{"compound": "BaSrZrSnO6", "space_group": "I4/mmm", "method": "DFT (r2SCAN)", "remark": "doubtful: the cell and its end members may not have kept one structure", "ΔH_mix relative to Ba2ZrSnO6 (P4/mmm) and Sr2ZrSnO6 (P4/mmm) [meV atom⁻¹]": 2.712}